DFT results

crystal  space group  functional  electron mass (in the ab plane) [m_e]  electron mass (along c) [m_e]
rhombohedral Cl3 Cs1  R3̄m, no. 166  r²SCAN+rVV10  16  0.41
tuite (Ca₃(PO₄)₂)  -  r²SCAN  1.9  1.4